First-principles data

HSE06 gives a near-interface V_Si at SiO2/4H-SiC(1-100) (0.2 Å into the 4H-SiC from interface 2, at a site bonded to 3 C + 1 O) (remark: one site in one model; the defect moves or rebonds away from this site) a net spin moment (charge state 0) of 0.00 μB and a shortest distance across the vacancy, O-C (charge state 0) of 1.34 Å.
HSE06 predicts that interstitial O near the interface of SiO2 on Si(001) (model 3) (2.4 Å into the amorphous SiO2 from interface 1, bonded to 2 Si at charge 0, bonded to 2 Si at charge -2) (remark: one site in one model; the defect moves or rebonds away from this site) has a net spin moment (charge state 0) of 0.00 μB, a length of the O atom's shortest bond, to Si (charge state 0) of 1.614 Å and an intrinsic atomic orbital (IAO) charge of the O atom (charge state 0) of -0.93 e.
HSE06 gives missing O atom with 2 H atoms added, near the boundary of amorphous HfO2 on amorphous SiO2 (2.0 Å into the amorphous HfO2 from interface 1) (remark: one site in one model; the passivant doesn't stay bonded at the defect; the defect moves or rebonds away from this site) a net spin moment (charge state +4) of 0.00 μB.